Simulation summary

Compound	Space group	Case	Method	Remark	Result
cubic Sc3SnB	Pm-3m, #221	-	r2SCAN + Boltzmann transport with electron-phonon scattering	this method missed its lab check	phonon contribution to the electrical resistivity at 295 K 56.5 uOhm cm; electron mean free path at 295 K, ρλ/ρ_ph 10.4 nm
one Cs atom on free-standing monolayer 1H-WS2 with one W vacancy	-	where it lands, in a periodic sheet of 80 atoms	r2SCAN+rVV10	-	HOMO energy relative to the vacuum level on the atom's side -4.28 eV; LUMO energy referenced to vacuum at the atom-bearing face -3.96 eV
amorphous Ga-Zn mixed oxide with a molar Ga-to-Zn ratio of 1:5	-	Zn atom (bonded to 4 O; 3.86 Å from the defect) at an O vacancy (charge +2; the missing O was bonded to 4 Zn; nearest metals Zn at 2.4 Å, Zn at 2.5 Å, Zn at 2.5 Å, Zn at 2.7 Å and Zn at 3.6 Å)	LAK on r2SCAN geometries	such values missed their lab check; a learned potential made the glass	zinc-67 quadrupolar coupling C_Q 23.5 MHz
monoclinic InGaZnO4	P2/m, #10	(N_O + Al_Ga) complex, Ga and Zn ordered in rows, charge +2, C1 but nearly Cs symmetry, local vibrational mode: the 3rd highest of 4 found about its light atoms, shared by the defect's Al and N	RPBE at r2SCAN's lattice	its lab check passed, but had no case like this; the defect has a further local mode, which wasn't calculated	harmonic vibrational wavenumber 785 cm^-1
fluorinated wurtzite ZnO(10-10), with 11.9 F per nm²	-	surface F atom (bonded to 2 Zn, and to Mo of the adsorbate; 0.1 Å below the adsorbate-free surface's top heavy atom) beside reacted MoO2Cl2 (split into ClMoO2 (on F, O and Zn) and Cl (on Zn)), coverage = 0.75/nm2	HSE06 ΔSCF on r2SCAN+rVV10 geometries	its lab check passed, but had no case like this; the surface is metastable, as it has a lower form; other products may be lower	F 1s XPS peak position on a binding-energy scale zeroed at the adsorbate-free surface's vacuum level and calibrated with one measured line 691.63 eV
coherently strained Pt on Fe(100)	-	-	r2SCAN+rVV10	this method missed its lab check on wetting	energy change per atom on transferring metal from its unstrained bulk to monolayer 1 (negative when it wets) -0.80 eV; layer-resolved formation energy per atom, ML 2, relative to unstrained bulk metal 0.29 eV; areal energy cost of depositing the first monolayer from the bulk metal (negative if favorable) -1.57 J m-2; per-atom atomization energy of the first adsorbed monolayer, to free atoms and the bare substrate 6.91 eV; subsurface burial energy of the first monolayer, per atom (negative if burial is favored) 0.26 eV
SiI2OCH(CH2N(CH3)2)(CH3) at the Si-terminated NiSi2 (111) surface	-	-	rev-vdW-DF2	-	Bader charge on the adsorbate (net) -0.21 e; work-function difference between the surface with and without the adsorbate, one adsorbate per 1.54 nm² -0.60 eV; largest harmonic frequency of the adsorbed species 3089 cm^-1
clean Ge(100)-p(2×2) surface with asymmetric dimers	-	surface Ge atom (bonded to 3 Ge, and to Cl of the adsorbate; 0.5 Å below the adsorbate-free surface's top heavy atom) beside reacted SiH2Cl2 (split into ClH2Si (on Ge) and Cl (on Ge)), coverage = 0.78/nm2	HSE06 ΔSCF on r2SCAN+rVV10 geometries	its lab check passed, but had no case like this; a 3p hole stands in for the 3d one; other products may be lower	Ge 3d5/2 XPS peak position on a binding-energy scale zeroed at the adsorbate-free surface's vacuum level and calibrated with one measured line 34.35 eV; Ge 3d5/2 CLS relative to the substrate component 0.52 eV
α-quartz SiO2	P3221	C on O's site, charge 0, spin 1, about C1 symmetry	PBEsol on HSE06 geometries	such values missed their lab check; not corrected for spin contamination	spin-spin contribution to the zero-field splitting D 21236 MHz; magnitude of the transverse zero-field splitting from dipolar spin-spin coupling alone 167 MHz
Si–F bond cleavage in SiH3-F by OH⁻ in aqueous solution	-	3 additional explicit water molecules, 1 M etchant, associative mechanism	r2SCAN-D4/SMD//B3LYP-D4	this method missed its lab check	Gibbs energy change ΔG for forming the prereaction complex from the separated reactants at 25 °C 29.4 kJ/mol; free energy of the adduct intermediate relative to the isolated reactants at 25 °C -19.1 kJ/mol; Gibbs free energy change ΔG on going from the separated reactants to the second TS (Si–F scission) at 25 °C -11.9 kJ/mol; relative Gibbs energy of the post-reaction complex (25 °C, separated reactants as zero) -34.7 kJ/mol
short-circuited W(110)/wurtzite GaN(0001)/W(110) capacitor	-	8 cation planes thick, bcc W strained to fit the film, single domain	RPBE on r2SCAN+rVV10 geometries	the same calculation in r2SCAN+rVV10 missed its lab check; an interface reacted; a band edge is near the Fermi level in r2SCAN+rVV10, so carriers may spill into the film; includes any change in the interface's bonding	n-type SBH difference between polarization states (away from minus toward the electrode) -1.01 eV
diamond cubic Si	-	(Pt_Si + Al_Si) complex, charge 0, spin 1/2, about C1 symmetry, nucleus: Si with 3 Si at 2.34 to 2.36 Å and 1 Al at 2.43 Å, 6.07 Å from the atom with the most spin	DD-PBE0 on HSE06 geometries	-	spin density integrated over the atom's Voronoi cell 0.044 electrons
Zn/Nb co-substituted wurtzite GaN with cation-site fractions of 25% Zn and 12.5% Nb	-	fully relaxed Ga30Zn12Nb6N48 supercell, one special quasi-random structure	HSE06 on r2SCAN+rVV10 geometries	this method missed its lab check	theoretical energy band gap (counting any defect levels) 1.91 eV
M-phase (P21/c) ZrO2 (011) film with 7 layers of metal ions and vacuum on both sides	-	bare surfaces	HSE06 on r2SCAN+rVV10 geometries	this method missed its lab check; the k-mesh can miss a band edge	depth of the bulk valence band maximum below the higher of the two surface vacuum levels 7.35 eV; IP (bulk VBM, lower-vacuum-level side) 6.94 eV
gaseous thiophene	-	C atom (bonded to H and 2 C; one of 2 alike), one molecule in free space	r2SCAN ΔSCF on r2SCAN+rVV10 geometries	-	C 1s core-electron binding energy (CEBE) relative to vacuum after calibration to a single measured line 290.44 eV; C 1s XPS peak shift in binding energy, referenced to C with 4 bonded H neighbours in CH4 vapour -0.40 eV; initial-state contribution to the carbon 1s chemical shift from carbon with 4 bonded hydrogen neighbours in CH4 vapour 0.81 eV; final-state relaxation contribution to the C 1s chemical shift from carbon bonded to 4 hydrogen atoms in the free CH4 molecule -1.21 eV
Ge_Ga with added H near the a-HfO2/a-InGa3Zn2O8 interface	-	a-InGa3Zn2O8 side of interface 1, d = 3.3 Å	HISS	one site in one model; includes a wider rearrangement of the stack; not checked against measurements	ΔE of the passivation reaction with H2 molecules as reference, E_F = midgap of a-InGa3Zn2O8 (ΔE < 0 exothermic) -2.07 eV
isolated Rh atom on unsupported graphene with a tetravacancy centred on one C site, its three neighbours also missing	-	adsorption configuration, supercell of 68 atoms excluding the adatom	r2SCAN+rVV10	-	adatom-side work function 4.84 eV
Li/Nb co-substituted wurtzite GaN with cation-site fractions of 16.7% Li and 16.7% Nb	-	fully relaxed Ga32Li8Nb8N48 supercell, one special quasi-random structure	r2SCAN+rVV10	-	V per cation 23.52 Å3; lattice constant ratio (c/a) 1.574; average internal parameter u 0.3881
the aqueous cleavage of the Si-N bond of Si(CH3)3-NHSiH3 (a cluster model of SiCN) by acid hydrolysis with H3O⁺	-	3 further explicit waters, etchant at 1 mol/L, associative path	ωB97M-V/SMD//B3LYP-D4	this method missed its lab check	Gibbs energy change ΔG for forming the prereaction complex from the separated reactants at 25 °C 5.8 kJ/mol; Gibbs energy of activation Δ‡G for TS1 measured from the isolated reactants (formation of the Si-O bond, 25 °C) 32.5 kJ/mol; free energy of the adduct intermediate relative to the isolated reactants at 25 °C 28.1 kJ/mol; relative Gibbs energy of the post-reaction complex (25 °C, separated reactants as zero) -29.0 kJ/mol
β-Si3N4(0001) with 6.0 OH and 6.0 NH per nm²	-	reaction O-H* + RuO4 → O-RuO3(OH)*, 1.50 nm² cell	HSE06-D3(BJ)//r2SCAN+rVV10	r2SCAN+rVV10 missed its lab check on barriers; its electronic state is in doubt; the slab has a lower form	energy barrier with respect to the adsorbed state 1.55 eV; transition-state energy relative to the separated reactants 1.06 eV
tetragonal SrTiO3	-	Mg_Ti, charge -1, spin 1/2, about C1 symmetry, nucleus: Sr with 12 O at 2.61 to 2.92 Å, 2.61 Å from the atom with the most spin	DD-PBE0 on HSE06 geometries	this charge is never the stable one; some of the distortion may be the host's own; the isotropic part lacks core polarization	isotropic ⁸⁷Sr hyperfine coupling constant 4.33 MHz; dipolar hyperfine coupling constant T of ⁸⁷Sr (A∥ = a_iso + 2T) -0.32 MHz
reaction Sc(cyclo[C(CH2)CHCHCHCH])(MeCp)2* → Sc(MeCp)2* + cyclo[C(CH2)CHCHCHCH]* on Al/Sc-terminated Al3Sc(111)	-	-	RPBE//rev-vdW-DF2	this method puts whole depositions too far uphill; a bond is so stretched that an adsorbate may be little more than its pieces	reaction energy with each species adsorbed separately -0.54 eV
clean (001)-oriented C54 TiSi2 surface	-	Ti atom (in Cl3Ti; bonded to 3 Cl, and to 2 Si and 2 Ti of the surface) of reacted TiCl4 (split into Cl3Ti (on Si and Ti) and Cl (on Ti)), coverage = 0.64/nm2	r2SCAN+rVV10	the thin slab distorts; the surface is metastable, as it has a lower form; other products may be lower	vertical position with respect to the top non-H surface atom prior to adsorption 2.0 Å
Σ13 (320)[001] symmetric tilt grain boundary in rock-salt TiC	-	-	r2SCAN	-	nearest-neighbour C–C spacing (minimum) 1.45 Å; nearest-neighbour C–Ti spacing (minimum) 1.99 Å; nearest-neighbour Ti–Ti spacing (minimum) 2.53 Å
two-atom system of uncharged As and Hf in free space	-	zero of energy at infinitely separated atoms, lowest electronic state obtained	scalar-relativistic PBE0	not checked against measurements	interatomic potential at 0.8 Å 477.7 eV; interatomic potential at 0.9 Å 292.6 eV
amorphous In-Ga-Zn-O (In:Ga:Zn = 2:1:2)	-	O atom (neighbours Zn at 1.95 Å (which has 4 O), In at 2.06 Å (5 O), In at 2.16 Å (5 O), In at 2.64 Å (6 O)), defect-free quenched configuration #4, spectral broadening 1 eV, measured ZnO peak used as the energy calibration standard	r2SCAN with a full core hole	not checked against measurements; a learned potential made the glass	absolute height of the 1st of 3 peaks in the oxygen K-edge absorption spectrum 0.95 Mb; oxygen K-edge photoabsorption cross section at peak 2 of 3 0.73 Mb; σ_abs at the 3rd of 3 O K-edge peaks 0.75 Mb
gaseous (SiMe2OMe)2O	-	name: 1,3-dimethoxytetramethyldisiloxane	binary-encounter-Bethe (BEB) theory on Hartree-Fock orbitals with an ωB97M-V threshold	not checked against measurements	incident electron energy at maximum ionization cross section 80 eV
one Zn atom on free-standing monolayer h-BN with a 21.8° tilt boundary of pentagons and heptagons, with B-B bonds	-	where it lands from above, in a periodic sheet of 96 atoms	r2SCAN+rVV10	the cell has a second, opposite boundary	HOMO energy relative to the vacuum level on the atom's side -5.44 eV; LUMO energy referenced to vacuum at the atom-bearing face -2.36 eV
NHNH adsorbed on Mo/N-terminated β-Mo2N(001)	-	-	r2SCAN+rVV10//rev-vdW-DF2	the same calculation in rev-vdW-DF2 missed its lab check on binding energies	Gibbs adsorption energy within the harmonic approximation at 200 °C and 10 Pa -2.47 eV; Gibbs adsorption energy within the harmonic approximation at 300 °C and 10 Pa -2.20 eV; Gibbs adsorption energy within the harmonic approximation at 400 °C and 10 Pa -1.94 eV
(110)-oriented rock-salt MgO/BeO superlattice	-	4/2 cation-layer stacking, stress-free	PBEsol	not checked against measurements	energy ΔE relative to a phase-separated mixture of 0.667 MgO (B1) and 0.333 BeO (B4) 193.9 meV per formula unit
amorphous HfO2 with 6.7 OH/nm²	-	tetrakis(dimethylamido)hafnium adsorbed on a full inhibitor layer of iodoethane (bound by EtI → C2H5* + I*; 1.7 per nm²), 1.19 nm² periodic slab, gas held at 10 Pa	transition-state theory on ωB97M-V//r2SCAN+rVV10	not checked against measurements; crowded by its periodic images; one patch of a glass that a learned potential made; with estimated vibrations	lg θ_eq for molecular adsorption at 250 °C, with no reactions considered -11.7
the gas-phase reaction WO2(OtBu)2 → WO2(OtBu) + OtBu	-	-	a collision-limit estimate on ωB97M-V//PBE0-D3(BJ)	not checked against measurements	log10(k∞,max/s⁻¹) at 200 °C -29.1; log10(k∞,max/s⁻¹) at 300 °C -20.4; log10(k∞,max/s⁻¹) at 400 °C -14.2